DFT results

the gas-phase ligand exchange PtH(CH3)(cod) + BH3 → PtH2(cod) + BH2CH3, cod: 1,5-cyclooctadiene by transition-state theory with Eckart tunneling on ωB97M-V//ωB97X-D3(BJ) (remark: not checked against measurements; overstated, as the saddle lies below the reactants) => log10 k at 100 °C (high-pressure limit, k in cm³ molecule⁻¹ s⁻¹) -11.8, log10 k at 200 °C (high-pressure limit, k in cm³ molecule⁻¹ s⁻¹) -12.3, log10 k at 300 °C (high-pressure limit, k in cm³ molecule⁻¹ s⁻¹) -12.5, log10 k at 400 °C (high-pressure limit, k in cm³ molecule⁻¹ s⁻¹) -12.6
the gas-phase silylation Ti(N(CH3)2)2Cl2 + Si2H6 → Ti(N(CH3)2)2(SiH3)Cl + SiH3Cl by transition-state theory with Eckart tunneling on PBE0-D3(BJ)//ωB97X-D3(BJ) (remark: not checked against measurements) => log10 k at 100 °C (high-pressure limit, k in cm³ molecule⁻¹ s⁻¹) -38.3, log10 k at 200 °C (high-pressure limit, k in cm³ molecule⁻¹ s⁻¹) -33.6, log10 k at 300 °C (high-pressure limit, k in cm³ molecule⁻¹ s⁻¹) -30.5, log10 k at 400 °C (high-pressure limit, k in cm³ molecule⁻¹ s⁻¹) -28.3